r2SCAN gives the recoil ejection of O from the surface of initially bare Al(110), then modified (added O: 4.4 per nm²) (kick along the outward normal to the O atom, which has 2 O-Al bonds to the surface and is outermost, 0.90 nm² cell at 0 K) a pre-kick mean O-Al bond length to the surface of 1.71 angstrom, a q_Bader of the kicked O (before the kick) of -1.64 e and an average QTAIM charge of the Al atoms directly bonded to it before the impulse of 1.75 e.